Calculated properties

According to HSE, H2MnPCO6 (C2/m) has a computed widest DOS gap near the Fermi level EF of 4.372 eV, a computed ε(lowest unoccupied) − ε(highest occupied) of 4.372 eV and a max. atomic spin moment ms of 4.471 Bohr magnetons.

At the HSE level, P replacing O (PO) (site 2 of 4) in TiCaGe₂O₇ (C2) (1 in 21) shows a computed widest DOS gap near the Fermi level EF of 1.996 eV, a computed ε(lowest unoccupied) − ε(highest occupied) of 1.996 eV, a net magnetic moment of the simulation cell (spin only) of 1 Bohr magnetons and a max. atomic spin moment ms of 0.389 Bohr magnetons.

According to ωB97X, anatase TiO2 (I41/amd) has a computed widest DOS gap near the Fermi level EF of 8.520 eV and a computed ε(lowest unoccupied) − ε(highest occupied) of 8.520 eV. In experiments on it, the band gap is 3.2 eV (anatase, bulk).

According to RS-DDH, Zn replacing Cd (ZnCd) in SnCd₂Se₄ (I4̄2m) (1 in 10) has a computed widest DOS gap near the Fermi level EF of 2.091 eV and a computed ε(lowest unoccupied) − ε(highest occupied) of 2.091 eV.

According to HSE, Pb replacing Ag (PbAg) in AgRb₂Br₃ (Pnma) (1 in 8) has a computed widest DOS gap near the Fermi level EF of 2.597 eV, a computed ε(lowest unoccupied) − ε(highest occupied) of 1.357 eV, a net magnetic moment of the simulation cell (spin only) of 1 Bohr magnetons and a max. atomic spin moment ms of 0.348 Bohr magnetons.

According to vdW-DF3-opt1, Sb replacing Se (Sb(Se)) in VAu₃Se₄ (P4̄3m) (1 in 16) has a computed widest DOS gap near the Fermi level EF of 0.455 eV and a computed ε(lowest unoccupied) − ε(highest occupied) of 0.000 eV.

At the HSE level, Br replacing O (BrO) (6-fold site) in Mg₂BaO₃ (Immm) (6.67% Br) shows a computed widest DOS gap near the Fermi level EF of 4.571 eV and a computed ε(lowest unoccupied) − ε(highest occupied) of 0.000 eV.

At the B1WC level, PbN₂S₂ (P2₁2₁2₁) shows a computed widest DOS gap near the Fermi level EF of 1.911 eV and a computed ε(lowest unoccupied) − ε(highest occupied) of 1.911 eV.

At the evGW@r2SCAN level, Sn3GeSi2N8 (R3m) shows a computed widest DOS gap near the Fermi level EF of 2.525 eV and a computed ε(lowest unoccupied) − ε(highest occupied) of 2.525 eV.

At the optB88-vdW level, Al₅Ga₂PAs₆ (Cm) shows a computed widest DOS gap near the Fermi level EF of 1.514 eV and a computed ε(lowest unoccupied) − ε(highest occupied) of 1.514 eV.

At the HSEsol level, Hg4SiSe6 (Cc) shows a computed widest DOS gap near the Fermi level EF of 0.655 eV and a computed ε(lowest unoccupied) − ε(highest occupied) of 0.655 eV.

According to HSE, S replacing Br (SBr) in ZrTl₂Cl₄Br₂ (C2/m) (1 in 8) has a computed widest DOS gap near the Fermi level EF of 2.034 eV, a computed ε(lowest unoccupied) − ε(highest occupied) of 1.684 eV, a net magnetic moment of the simulation cell (spin only) of 1 Bohr magnetons and a max. atomic spin moment ms of 0.679 Bohr magnetons.